Q: What does r2SCAN on HSE06 geometries give for Mg on In's site next to Si on In's site in bixbyite In2O3 (Ia-3) (charge +1, spin 1/2, on the In site with 6 O at a mean 2.18 Å and the In site with 6 O at a mean 2.19 Å, about C1 symmetry, nucleus: In with 6 O at 2.12 to 2.29 Å, 2.24 Å from the atom with the most spin) (remark: a lower, rearranged state exists; the isotropic part lacks core polarization)?
A: The A_iso(¹¹⁵In) is -64.2 MHz and the axial component of the ¹¹⁵In hyperfine tensor, (A∥ − a_iso)/2 is -2.61 MHz.

Q: What does PBEsol on HSE06 geometries give for a P-on-In antisite complexed with a C dopant on a P site in indium phosphide (charge 0, spin 1/2, about Cs symmetry, nucleus: In with 1 C at 2.32 Å and 3 P at 2.58 to 2.61 Å, 5.98 Å from the atom with the most spin) (remark: the isotropic part lacks core polarization)?
A: The A_iso(¹¹⁵In) is 314 MHz and the axial component of the ¹¹⁵In hyperfine tensor, (A∥ − a_iso)/2 is 7.32 MHz.

Task: estimate the HSE result for an Ir dopant on a Ga site in IGZO (P2/m) (Ga and Zn ordered in rows, charge 0, spin 1, about Cs symmetry, nucleus: In with 6 O at 2.16 to 2.25 Å, 3.72 Å from the atom with the most spin) (remark: the isotropic part lacks core polarization).
Answer: A_iso(¹¹⁵In) 2.99 MHz and axial component of the ¹¹⁵In hyperfine tensor, (A∥ − a_iso)/2 0.43 MHz